DFT results

initially bare Mo(100), then modified (added Cl: 5.1 per nm²), recoil ejection of Cl from the surface, kick along the outward normal to the Cl atom, which has 2 Cl-Mo bonds to the surface and is outermost, 0.79 nm² cell at 0 K, one trajectory after a recoil of 4.962 eV
functional: r²SCAN molecular dynamics
surface-normal KE of Cl (t = 10.16 fs): 4.20 eV
surface-normal KE of Cl (t = 22.25 fs): 3.00 eV
surface-normal KE of Cl (t = 36.76 fs): 2.03 eV
surface-normal KE of Cl (t = 51.25 fs): 1.46 eV
surface-normal KE of Cl (t = 71.91 fs): 1.04 eV